DFT results

[HSE06 ΔSCF on r²SCAN+rVV10 geometries] bare, unpassivated (001) surface of the monoclinic polymorph of ZrO2, C atom (in C2H5S; bonded to 2 H, C and S) of reacted EtSH (split into C2H5S (on Zr) and H (on O)), coverage 0.93 × 10¹⁴ cm⁻² (remark: not checked against measurements; the surface is metastable, as it has a lower form; other products may be lower): core-level C 1s binding-energy shift (relative to C bonded to 2 H, C and S in gaseous EtSH) = -1.21 eV